At the DFT-r2SCAN level, K on Si's site in diamond cubic Si (space group Fd-3m) (neutral, 1 unpaired electron, K relaxed off the site) shows an off-center displacement of K of 1.00 Å.